Simulation summary

formula, symmetry, observed, functional, remark, result
Lu2MnCrO7, #74, -, r2SCAN+U, -, formation energy per atom -2.91 eV atom⁻¹
KNa3FeO5, P-1, -, r2SCAN+U, the crystal is unstable, O2 release energy -1.67 eV per molecule
Ba3Pb4Te5Se2, #139, -, HSE06 hybrid DFT, -, calculated E_gap 1.52 eV
cobalt niobate, #136, CoNb2O6 (Pbcn): density = 5.56 g/cm³, r2SCAN+U, -, crystallographic density D_x 5.48 g cm⁻³; decomposition energy (negative if stable) 24 meV atom⁻¹
barium thorate, #74, -, r2SCAN meta-GGA, -, formation energy per atom -3.62 eV atom⁻¹
LiHg2Br5, #8, -, r2SCAN+rVV10, -, crystallographic density D_x 5.60 g cm⁻³; decomposition energy (negative if stable) 31 meV atom⁻¹; energy of cohesion 2.12 eV atom⁻¹
KZr2Ge2Te2, I4/mmm, -, r2SCAN meta-GGA, -, shear modulus G 34 GPa; Young's modulus E 85 GPa
Ra2FeMoO6, #166, -, r2SCAN meta-GGA, -, atomic volume 14.3 Å3/atom
CsAgSe, #194, -, DFT (PBE), -, formation energy per atom -0.70 eV atom⁻¹
BaGd2PtO5, P4/mbm, -, DFT (PBE), -, maximum local magnetic moment 6.77 μ_B; saturation magnetisation μ_0M_s 0.00 T; magnetic energy difference ΔE = E_other − E_FM (lowest-energy other order) -4 meV per magnetic atom
Li2NiZrO4, #123, -, DFT (PBE), -, crystallographic density D_x 4.97 g cm⁻³; decomposition energy (negative if stable) 149 meV atom⁻¹; energy of cohesion 5.45 eV atom⁻¹
Gd2AlGe6, #12, -, r2SCAN meta-GGA, -, net spin moment 0.00 μ_B/atom